First-principles data

formula; case; method; remark; segregation energy from a substitutional site in bulk W (negative if bound) [eV]
Si at the Σ19 symmetric tilt grain boundary of bcc W with boundary plane (116) and tilt axis [1-10]; W-site substitution at the loosest site, GB area per solute 0.62 nm²; r2SCAN; this method missed its lab check; -0.30